DFT results

[r²SCAN] Ni3B (Cmcm, #63): average Bader volume per Ni atom = 9.9 Å^3, average Bader volume per B atom = 6.8 Å^3
[r2SCAN+rVV10] KAcSiSe4 (P2_1/m, #11): average Bader volume per K atom = 22.3 Å^3, average Bader volume per Ac atom = 25.3 Å^3, average Bader volume per Si atom = 7.8 Å^3, average Bader volume per Se atom = 38.0 Å^3